At the HSEsol+SOC level, the (1 0 0) surface plane of Al1 In4 P4 Sb1 [I-4m2] (4.2 Å film) (remark: doubtful: this k-mesh is coarse for a metal) shows an ionization potential of 4.97 eV.
According to BEEF-vdW, a sheet of YBiO2I2 [P4mm] (3 layers) (remark: doubtful) has an ionization potential of 6.50 eV.
According to hybrid DFT (HSE06), the (1 0 0) surface plane of Ag1 B1 O4 Zn2 [I-42m] (9.5 Å film) has an ionization potential of 7.28 eV.
At the EV93 level, the (1 0 0) surface plane of LiAs (lithium monoarsenide) [P2<sub>1</sub>/c] (10.2 Å film) shows an ionization potential of 3.34 eV.
At the HSEsol level, the (1 0 0) surface plane of K1 Li1 Te2 Zn1 [I-4m2] (17.3 Å film) shows an ionization potential of 4.93 eV.
According to DFT (r2SCAN), a (100) film of Ga1 In1 N2 (about 8 Å thick ({11-20} on the underlying hexagonal axes), with Al for the outermost In) has an ionization potential of 5.67 eV.
At the hybrid DFT (HSE06) level, the (0 0 1) surface plane of Al1 Ga2 In1 O6 [C2/c] (7.8 Å film) shows an ionization potential of 7.29 eV.
According to MS-PBEl, the (11-20) surface plane of Br1 H1 O1 Sr1 [P6<sub>3</sub>mc] (10.4 Å film) has an ionization potential of 6.08 eV.